crystal  symmetry  functional  result
LuInO3  No. 62  r2SCAN  single-crystal elastic constant C11 352 GPa; single-crystal elastic constant C12 140 GPa; single-crystal elastic constant C13 129 GPa; single-crystal elastic constant C22 169 GPa; single-crystal elastic constant C23 123 GPa; single-crystal elastic constant C33 280 GPa
NaCaVCl6  No. 163  r2SCAN+U+rVV10  conduction-band effective mass parallel to the ab plane 10 m_0; electron effective mass along c 8.0 m_0
NaAgGaF6  No. 102  r2SCAN  per-atom electron population of the occupied Ag(4d) states 9.3; occupied Ag 4d band center relative to the valence band maximum -2.33 eV; per-atom electron population of the occupied Ga(4s) states 0.4; occupied Ga 4s band center relative to the valence band maximum -6.29 eV; per-atom electron population of the occupied Ga(4p) states 0.5; occupied Ga 4p band center relative to the valence band maximum -4.22 eV
MgRuIr2Ga4  No. 166  r2SCAN  closest Ru–Ga contact distance 2.57 angstrom; closest Ir–Ga contact distance 2.58 angstrom; closest Mg–Ga contact distance 2.67 angstrom